Au₂MnRhS₄ (P2/c), periodic 2/2 multilayer
functional: HSE06
remark: doubtful: the cell isn't fully relaxed
volume: 18 Å3/atom

Ti₄CO₂N (P4/mmm), periodic 2/2 multilayer
functional: PBEsol
volume: 10 Å3/atom